## AlCTa2 [P63/mmc, #194], nickel diffusing by the vacancy mechanism, on Al's site, paired with a vacancy of Al
RPBE on r2SCAN geometries results
remark: not checked against measurements
solute-vacancy binding energy (positive if they attract): -0.12 eV

## gas-phase protolysis NiH(tmeda)Cl + H2 → NiH2(tmeda) + HCl, tmeda: tetramethylethylenediamine
ωB97X-D3(BJ) results
remark: a ground state's spin is unsure
activation entropy at 298 K and 1 bar (from separated reactants, singlet path): -138.1 J/(mol K)
zero-point contribution to the activation enthalpy (from separated reactants, singlet path): 11.4 kJ/mol

## hydroxylated wurtzite ZnO(0001) with a bridging OH density of 5.6 × 10¹⁴ cm⁻², Cl atom (bonded to Al) of intact adsorbed AlCl3, coverage 0.92 per nm²
HSE06 ΔSCF on r2SCAN+rVV10 geometries results
remark: not checked against measurements; the slab has an unscreened polarization field; partly dissociated, with a bond stretched by over 18%; at best metastable, as a reacted form is lower; a bond of the surface opens
core-level Cl 2p3/2 binding-energy shift (relative to Cl bonded to Al in gaseous AlCl3): -4.68 eV

## TiAl3 [I4/mmm], interstitial I, most stable site, I takes a site of Al and pushes that atom out, I next to 4 Ti and 8 Al, host Al displaced off the lattice sites, I taken from HI with release of H2
RPBE on rescaled r2SCAN geometries results
remark: not checked against measurements; the lowest interstitial has a host atom off its site, which may take a high barrier to reach; a lower, broken-up form of the interstitial isn't counted
solution energy (without zero-point energy): 5.21 eV
solution energy (with zero-point energy from r2SCAN): 5.23 eV

## Rh in place of one Co atom 0.1 Å below the Co/Si-terminated CoSi(100) surface
BEEF-vdW on rescaled rev-vdW-DF2 geometries results
remark: the same calculation in rev-vdW-DF2 missed its lab check on pure metals
segregation energy (from the like site 4.3 Å deep, negative if this site is favored): -0.77 eV

## polar o-HfO2 co-doped with cation-site Al (6.25%) and anion-site H (3.12%), stress-free, one quasi-random Hf30Al2O62H2 cell, uniform polarization reversal with oxygen crossing the cation planes, through Pbcm
r²SCAN results
remark: the same calculation in r2SCAN+rVV10 missed its lab check; real films switch at far lower fields
intrinsic coercive field from the path's steepest slope (forward): 19.1 MV/cm
intrinsic coercive field from the path's steepest slope (backward): 17.4 MV/cm

## amorphous phase of In-Ga-Zn-O with 10:1:1 cation stoichiometry, O atom (bonded to 3 In at 2.08 to 2.13 Å), defect-free, quenched sample 5
LAK on r2SCAN geometries results
remark: such values missed their lab check; a learned potential made the glass
quadrupole coupling C_Q of ¹⁷O: 4.08 MHz

## SiCl2I(a) → SiCl2(a) + I(a) on the Si-terminated (110) face of Mo5Si3
rev-vdW-DF2 results
remark: this method missed its lab check; the saddle is mainly another motion than the bond's breaking
activation barrier from the adsorbed reactant: 0.16 eV

## reaction Ru(dmbd)(CO)3* → Ru(CO)3* + dmbd* on Ru(0001) precovered with 10.1 H per nm², 1.59 nm² cell, dmbd: 2,3-dimethylbutadiene
harmonic transition-state theory on optB88-vdW//rev-vdW-DF2 results
remark: the same calculation in rev-vdW-DF2 missed its lab check on clean surfaces' barriers; a ligand is bound by another atom than usual; the search may have missed a lower arrangement of the layer; a lower path may have been missed; only an estimate, as no saddle converged; may be too fast, as any rise to the separated fragments isn't counted
log10 of the forward rate constant in s⁻¹ (200 °C): 6.0
log10 of the forward rate constant in s⁻¹ (300 °C): 7.5
log10 of the forward rate constant in s⁻¹ (400 °C): 8.6

## gas-phase ligand exchange Cu(acac)2 + AlI3 → Cu(acac)I + Al(acac)I2, acac: acetylacetonate
ωB97X-D3(BJ) results
Cu-O distance (reacting bond in the first reactant): 1.92 Å
Cu-O Mayer bond order (reacting bond in the first reactant): 1.16
Hirshfeld charge on the Cu in the first reactant: 0.65 e
Al-I distance (reacting bond in the second reactant): 2.43 Å
Al-I Mayer bond order (reacting bond in the second reactant): 1.29
Hirshfeld charge on the Al in the second reactant: 0.35 e

## bare (0001) surface of θ-TaN ending in an Ta layer, ordered monolayer of the phosphonic acid C12H27O3P (R-PO(OH)2 → RPO3H* + ½ H2, R = dodecyl), 3.36 molecules per nm², 1 per cell
r2SCAN+rVV10 on rev-vdW-DF2 geometries results
remark: not checked against measurements
work function of the uncoated surface: 5.25 eV

## the aqueous cleavage of the Ge-H bond of GeH2(SiH3)-H (a cluster model of SiGe) by F⁻ with NH4⁺, 3 further explicit waters, etchant at 1 mol/L, its parts already together, direct path with no adduct
PBE0-D3(BJ)/SMD//B3LYP-D4 results
remark: this method missed its lab check; ωB97M-V's barriers for Ge and SiGe are far above those from measured etch rates
Gibbs energy barrier at 25 °C (largest rise from the reactants or any minimum reached first): 139.3 kJ/mol
log10 of the Eyring rate per bond in s⁻¹ (25 °C, 1 mol/L of preassociated etchant): -11.6

## Pd2Si [P-62m], free-standing 1.25 nm thick (0001) film, 7 atomic layers, both faces Pd/Si-terminated and cut 1.75 Å above the next Pd/Si layer, 300 K, current along [11-20]
PBEsol + non-self-consistent spin-orbit coupling on rescaled r2SCAN geometries results
remark: not checked against measurements
ballistic conductance per width (Fermi level shifted by -0.2 eV): 4.73 G₀/nm
ballistic conductance per width (Fermi level shifted by -0.1 eV): 4.18 G₀/nm
ballistic conductance per width (Fermi level shifted by +0.1 eV): 4.54 G₀/nm
ballistic conductance per width (Fermi level shifted by +0.2 eV): 5.08 G₀/nm

## monoclinic hafnium dioxide [P21/c, #14], selenium substituting for oxygen, charge +3, spin 1/2, on the O site with 3 Hf at a mean 2.08 Å, about C1 symmetry, nucleus: O with 4 Hf at 2.15 to 2.32 Å, 2.94 Å from the atom with the most spin
r2SCAN on HSE06 geometries results
remark: this charge is never the stable one
quadrupole coupling eQVzz/h of ¹⁷O: -0.79 MHz
net spin on the atom (in its Voronoi cell): 0.017 electrons

## InAl3P4 [P-43m], Ca on Al's site, an ordered alloy, with the pure elements as reservoirs
rev-vdW-DF2 with HSE06 band edges results
remark: not converged with the cell's size; not checked against measurements
formation energy with Fermi level in mid gap: 0.74 eV
most stable charge with Fermi level in mid gap: -1 e

## antimonselite (antimony(III) selenide), calcium substituting for antimony, on the 4c site with 6 Se neighbours at a mean 2.95 Å, with the pure elements as reservoirs
HSE06 results
remark: not checked against measurements
formation energy with Fermi level in mid gap: -3.51 eV
most stable charge with Fermi level in mid gap: -1 e
formation energy with Fermi level at valence band top (charge +1): -3.57 eV
formation energy with Fermi level at valence band top (charge -1): -2.79 eV

## (0001) surface of α-quartz (SiO2) with 9.7 geminal silanol groups per nm², Cl atom (bonded to Si; one of 2 alike) of intact adsorbed SiCl2, coverage 0.70 per nm²
r2SCAN ΔSCF on r2SCAN+rVV10 geometries results
remark: its lab check passed, but had no case like this
core-level Cl 2p3/2 binding energy (from the vacuum level of the adsorbate-free surface, calibrated to one measured line): 204.53 eV

## silicon (100)-(2×1) surface with one OH group and one hydrogen atom per dimer and the groups lined up on one side of the row, band of the Hf-Cl stretch of Cl bonded to Hf (3 modes per cell) at the reacting site before the step O-H* + O-HfCl3* → (O)2HfCl2* + HCl (earlier: HfCl4 binds at O-H and loses Cl as HCl), 1.2 nm² cell
PBEsol results
remark: not checked against measurements; rough, from few k-points
infrared intensity (per cell, summed over both in-plane directions): 390 km/mol

## amorphous Ga-Zn mixed oxide with a molar Ga-to-Zn ratio of 5:1, O atom (bonded to 4 Ga; 2.90 Å from the defect) at an O vacancy (charge 0; the missing O was bonded to 3 Ga; nearest metals Ga at 1.5 Å, Ga at 1.6 Å, Ga at 2.8 Å, Ga at 3.1 Å and Ga at 3.7 Å)
r²SCAN results
remark: not checked against measurements; a learned potential made the glass; with the core hole its sign may differ
initial-state O 1s binding-energy shift (relative to its element's mean in the defect-free film): 0.62 eV
initial-state O 1s binding-energy shift (relative to the same atom without the defect): -0.22 eV

## MgO2Zn [Pmc21, #26], rhenium substituting for zinc, an ordered alloy, in the growth that favours it most, with chemical potentials relative to the elements of 0 eV for Re and -0.82 eV for Zn
r2SCAN with HSE06 band edges results
remark: the host itself is unstable; the chemical potentials are unsure; not checked against measurements
formation energy with Fermi level at valence band top (charge +2): -2.03 eV
formation energy with Fermi level at valence band top (charge +1): 1.07 eV
formation energy with Fermi level at valence band top (charge 0): 4.21 eV
formation energy with Fermi level at valence band top (charge -1): 8.28 eV

## amorphous In-Ga mixed oxide with a molar In-to-Ga ratio of 3:1, In atom (bonded to 6 O; 3.63 Å from the defect) at interstitial H (charge -1; as H on metal; nearest metals Ga at 1.7 Å, In at 2.3 Å, Ga at 2.9 Å, Ga at 3.2 Å and In at 3.3 Å)
LAK on r2SCAN geometries results
remark: such values missed their lab check, which had only other elements; a learned potential made the glass; usually not the lowest form at this charge
quadrupole coupling C_Q of ¹¹⁵In: 128 MHz

## gold [Fm-3m, #225], unsupported 1.19-nm-thick nanosheet with (111) faces, made, 5 atomic layers, with 6.8 Cl atoms/nm² adsorbed in an ordered layer on the top face, 300 K, current along [1-21]
RPBE on rescaled r2SCAN geometries results
remark: not checked against measurements; the adsorbed atoms are so close that they probably repel and overlap
ballistic conductance per width: 11.4 G₀/nm
ballistic conductance per cross-sectional area: 0.731 ×10¹⁵ S/m²
ratio to the bulk's ballistic conductance per area: 0.874
ratio to the bulk's conductivity (at the same constant relaxation time): 0.679
ratio to the clean film's ballistic conductance (along the same crystal direction): 0.878

## dititanium nitride [P42/mnm, #136], S bound to the Ti vacancy, S next to 5 Ti and 4 N
PBEsol on rescaled r2SCAN geometries results
remark: not checked against measurements; the lowest interstitial has a host atom off its site, which may take a high barrier to reach; in the undisturbed crystal it would dissolve less, bind to vacancies more strongly and perhaps move faster
binding energy of interstitial S to the vacancy (positive if they attract, without zero-point energy): 1.43 eV
binding energy of interstitial S to the vacancy (positive if they attract, with zero-point energy from r2SCAN): 1.45 eV

## a regular Ge-Ge bond near the interface of nitrided GeO2 on Ge(001), 1.1 Å into the Ge from interface 2, at a site bonded to 3 Ge + 1 N
HSE06 results
remark: one site in one model; its rebonding leaves an atom further out short of a bond
net spin moment (charge state +1): 1 μB
shortest distance across the site, Ge-Ge (charge state +1): 4.22 Å
largest Hirshfeld spin of one atom, on Ge (charge state +1): 0.38 μB